Calculated properties

We ran DD-RSH-CAM with spin-orbit coupling on Na$_{2}$LiAs [P6$_{3}$/mmc, hexagonal] and found that its calculated lowest direct band-to-band transition energy minus band gap in DD-RSH-CAM is 0.00 eV.
When Tl$_{3}$ZnBr$_{5}$ [I4/mcm, tetragonal] is calculated with DD-RSH-CAM with spin-orbit coupling, the calculated lowest direct band-to-band transition energy minus band gap in DD-RSH-CAM is 0.00 eV.
We ran DD-RSH-CAM with spin-orbit coupling on Ga2AlN3 [Cmc21] and found that its calculated lowest direct band-to-band transition energy minus band gap in DD-RSH-CAM is 0.00 eV.
We ran DD-RSH-CAM with spin-orbit coupling on Na$_{2}$Tl$_{2}$SI$_{2}$ [I4/mmm, tetragonal] and found that its calculated lowest direct band-to-band transition energy minus band gap in DD-RSH-CAM is 0.51 eV.
When NaCuSe [P4/nmm, tetragonal] is calculated with DD-RSH-CAM with spin-orbit coupling, the calculated lowest direct band-to-band transition energy minus band gap in DD-RSH-CAM is 0.00 eV.
We ran DD-RSH-CAM with spin-orbit coupling on alpha-SnSe and found that its calculated lowest direct band-to-band transition energy minus band gap in DD-RSH-CAM is 0.24 eV.
We ran DD-RSH-CAM with spin-orbit coupling on RbCdP [P$\bar{6}$m2, hexagonal] and found that its calculated lowest direct band-to-band transition energy minus band gap in DD-RSH-CAM is 0.10 eV.
When CaB$_{2}$Se$_{4}$ [Cccm, orthorhombic] is calculated with DD-RSH-CAM with spin-orbit coupling, the calculated lowest direct band-to-band transition energy minus band gap in DD-RSH-CAM is 0.04 eV.
We ran DD-RSH-CAM on SiClF$_{3}$ [R3m, rhombohedral] and found that its calculated lowest direct band-to-band transition energy minus band gap in DD-RSH-CAM is 0.05 eV.
We ran DD-RSH-CAM with spin-orbit coupling on Cs$_{2}$SnTeS$_{2}$ [C2/m, monoclinic] and found that its calculated lowest direct band-to-band transition energy minus band gap in DD-RSH-CAM is 0.07 eV.
When ordered Ba$_{2}$Cd$_{0.5}$Zn$_{0.5}$P$_{2}$ [I222, orthorhombic] is calculated with DD-RSH-CAM with spin-orbit coupling, the calculated lowest direct band-to-band transition energy minus band gap in DD-RSH-CAM is 0.12 eV.
We ran DD-RSH-CAM with spin-orbit coupling on CaAl$_{2}$Se$_{4}$ [Cccm, orthorhombic] and found that its calculated lowest direct band-to-band transition energy minus band gap in DD-RSH-CAM is 0.17 eV.
We ran DD-RSH-CAM with spin-orbit coupling on LiAcTeF$_{2}$ [R$\bar{3}$m, rhombohedral] and found that its calculated lowest direct band-to-band transition energy minus band gap in DD-RSH-CAM is 0.19 eV.
When Ca3SbCl9 [Pm-3m] is calculated with DD-RSH-CAM with spin-orbit coupling, the calculated lowest direct band-to-band transition energy minus band gap in DD-RSH-CAM is 0.00 eV.
When LiZn2AlS4 [I-4] is calculated with DD-RSH-CAM with spin-orbit coupling, the calculated lowest direct band-to-band transition energy minus band gap in DD-RSH-CAM is 0.00 eV.
When BN [Imm2, orthorhombic] is calculated with DD-RSH-CAM, the calculated lowest direct band-to-band transition energy minus band gap in DD-RSH-CAM is 0.00 eV.
When TlPbCl$_{3}$ [Cmcm, orthorhombic] is calculated with DD-RSH-CAM with spin-orbit coupling, the calculated lowest direct band-to-band transition energy minus band gap in DD-RSH-CAM is 0.19 eV.
We ran DD-RSH-CAM with spin-orbit coupling on RbTlSbF$_{5}$ [Cm, monoclinic] and found that its calculated lowest direct band-to-band transition energy minus band gap in DD-RSH-CAM is 0.31 eV.
When Na3AlAs2 [Ibam] is calculated with DD-RSH-CAM with spin-orbit coupling, the calculated lowest direct band-to-band transition energy minus band gap in DD-RSH-CAM is 0.06 eV.
When scheelite HfGeO$_{4}$ is calculated with DD-RSH-CAM with spin-orbit coupling, the calculated lowest direct band-to-band transition energy minus band gap in DD-RSH-CAM is 0.09 eV.
We ran DD-RSH-CAM with spin-orbit coupling on TlHgSeS [C2, monoclinic] and found that its calculated lowest direct band-to-band transition energy minus band gap in DD-RSH-CAM is 0.67 eV.
When Na$_{6}$BiH$_{2}$Br [Fm$\bar{3}$m, cubic] is calculated with DD-RSH-CAM with spin-orbit coupling, the calculated lowest direct band-to-band transition energy minus band gap in DD-RSH-CAM is 0.00 eV.
When LiBeH$_{3}$ [P$\bar{1}$, triclinic] is calculated with DD-RSH-CAM, the calculated lowest direct band-to-band transition energy minus band gap in DD-RSH-CAM is 0.06 eV.
When zinc-blende AlP [F$\bar{4}$3m, cubic] is calculated with DD-RSH-CAM, the calculated lowest direct band-to-band transition energy minus band gap in DD-RSH-CAM is 1.82 eV.
We ran DD-RSH-CAM with spin-orbit coupling on MgIn2S4 [I-4] and found that its calculated lowest direct band-to-band transition energy minus band gap in DD-RSH-CAM is 0.00 eV.
When In$_{2}$SiSe$_{4}$ [I222, orthorhombic] is calculated with DD-RSH-CAM with spin-orbit coupling, the calculated lowest direct band-to-band transition energy minus band gap in DD-RSH-CAM is 0.40 eV.
We ran DD-RSH-CAM with spin-orbit coupling on Na$_{4}$CdAs$_{2}$ [R$\bar{3}$m, rhombohedral] and found that its calculated lowest direct band-to-band transition energy minus band gap in DD-RSH-CAM is 0.19 eV.
We ran DD-RSH-CAM with spin-orbit coupling on ZnSO$_{4}$ [I$\bar{4}$, tetragonal] and found that its calculated lowest direct band-to-band transition energy minus band gap in DD-RSH-CAM is 0.46 eV.
When BaSrPI [P21/m] is calculated with DD-RSH-CAM with spin-orbit coupling, the calculated lowest direct band-to-band transition energy minus band gap in DD-RSH-CAM is 0.02 eV.
When ZnLi2GeS4 [I-4] is calculated with DD-RSH-CAM with spin-orbit coupling, the calculated lowest direct band-to-band transition energy minus band gap in DD-RSH-CAM is 0.06 eV.
When TlPF$_{6}$ [Pa$\bar{3}$, cubic] is calculated with DD-RSH-CAM with spin-orbit coupling, the calculated lowest direct band-to-band transition energy minus band gap in DD-RSH-CAM is 0.00 eV.
When otavite (CdCO3) [R-3c] is calculated with DD-RSH-CAM with spin-orbit coupling, the calculated lowest direct band-to-band transition energy minus band gap in DD-RSH-CAM is 0.85 eV.